Within HSE06 on r2SCAN geometries, an In atom (bonded to 6 O; to 5 O without the defect; 3.95 Å from the defect) at an O vacancy (charge +2; the missing O was bonded to 1 In, 1 Ga and 1 Zn; nearest metals Ga at 2.1 Å, Zn at 2.1 Å, In at 2.5 Å, Ga at 3.0 Å and Zn at 3.4 Å) in amorphous-phase InGaZnO4 (remark: such values missed their lab check, which had only other elements; a learned potential made the glass) is found to have a ¹¹⁵In nuclear quadrupole coupling constant (C_Q) of -230 MHz.